AuBi (Fddd), (001) surface, 11.6 Å film
functional: r²SCAN+SOC
density of states N(E) averaged over approximately EF ± 0.2 eV: 0.427 states/eV per atom

Sc4Zn3Si (R-3m)
functional: r²SCAN+D3(BJ)
density of states N(E) averaged over approximately EF ± 0.2 eV: 0.630 states/eV per atom

SiSn (Pmna), (100) surface, 4.2 Å film, hydrogen-capped
functional: HSEsol+SOC
remark: doubtful: this k-mesh is coarse for a metal
conduction band minimum below the vacuum level: 3.08 eV

NbRhNi2 (Pmmn), (001) slab, 9.2 Å slab
functional: SOGGA
work function Φ: 4.57 eV

Sc5FeZn4 (P4/mmm), Cd_Zn (next to 8 Sc and 6 Zn), substituted fraction x = 1/16
functional: GGA-PBEsol
energy of substitution: 0.27 eV

Ni2Sn2Sb (P-1), As substituting for Sb, 1 in 6
functional: HISS
density of states N(E) averaged over approximately EF ± 0.4 eV: 0.306 states/eV per atom

HgZn3Te4 (Cm)
functional: Stillinger-Weber (force field)
compression modulus: 51 GPa

Cr3Pd7 (C2/m), (100) surface, 13.5 Å film
functional: GGA-PBEsol
remark: not the ground state
work function Φ: 4.40 eV

IrCoGa2 (Fm-3m), neutral H_i, 32-site supercell, all Δμ = 0 relative to the elemental phases
functional: PET-OMat-S (machine-learned potential)
defect formation enthalpy ΔHf: 0.99 eV

Sc4IrCoNi2 (R-3m), (11-20) slab, 4.4 Å slab
functional: GAM
density of states N(E) averaged over approximately EF ± 0.2 eV: 0.783 states/eV per atom

Fr5Br2I3 (C2/m)
functional: r²SCAN+rVV10
remark: doubtful: it includes the strain energy of another functional's geometry
formation energy from the elements: -1.97 eV/atom

FeCuAl (P4/nmm)
functional: r²SCAN+SOC
density of states N(E) averaged over approximately EF ± 0.2 eV: 0.392 states/eV per atom
maximum local spin moment: 2.483 μB
largest absolute orbital contribution to an atom's magnetic moment: 0.046 μB